Calculated properties

Within CCSD(T)//ωB97X-D3(BJ), the gas-phase dissociative ionization e⁻ + Si(NMe2)2(OMe) → Si(NMe2)(OMe) + NMe2⁺ (rearranged) + 2 e⁻ (remark: not checked against measurements) is found to have an Eth (thermochemical, 0 K) of 7.62 eV.